First-principles data

Within r2SCAN+rVV10, BF3 adsorbate on non-crystalline SiO2 with an areal density of 4.1 OH groups per nm² (adsorbed as the whole molecule, 0.69 per square nanometre) (remark: one small patch, and a learned potential made the glass; the surface is metastable, as it has a lower form; at best metastable, as a reacted form is lower in r2SCAN+rVV10) is found to have a q_ads (Bader, net) of -0.06 e and a change in vacuum level on adsorption of 0.56 eV. A C atom (bonded to H, 2 C and Ni; one of 2 alike) of intact adsorbed NiCp2 on clean (110) surface of RuAl (1.00 nm⁻² coverage) was studied in PBEsol ΔSCF on r2SCAN+rVV10 geometries (remark: not checked against measurements; partly dissociated, with a bond stretched by over 18%), where its carbon 1s core-electron binding energy shift (ΔCEBE) from C bonded to 4 H in gaseous CH4, after addition of the work function of the surface without adsorbate equals -2.00 eV. Within harmonic transition-state theory on optB88-vdW//rev-vdW-DF2, SiF2CH3* dissociation to CH3* + SiF2* on Si-terminated WSi2(112) (tetragonal phase) (remark: the same calculation in rev-vdW-DF2 missed its lab check on barriers; only an estimate, as no saddle converged) is found to have a 200 °C forward rate constant, log10(k/s⁻¹) of 1.0, a 300 °C forward rate constant, log10(k/s⁻¹) of 2.9, a 400 °C forward rate constant, log10(k/s⁻¹) of 4.2 and a log10 of the backward rate constant in site⁻¹ s⁻¹ at 300 °C and unit coverages of 2.4. Within CCSD(T)//ωB97X-D3(BJ), the gas-phase dissociative electron attachment e⁻ + RuH2(CO) → RuH(CO) + H⁻ (remark: not checked against measurements) is found to have a 0 K thermochemical threshold energy of 2.25 eV.